Calculated properties

tetragonal TiHfPb$_2$O$_6$ (space group P4mm), (001) plane strained biaxially by +2%; PBE (remark: doubtful); average electron effective mass 1.08 m_0
monoclinic ZrGeSi$_2$O$_8$ (space group C2), (100) plane strained biaxially by -4.5%; GLLB-SC; average electron effective mass 0.73 m_0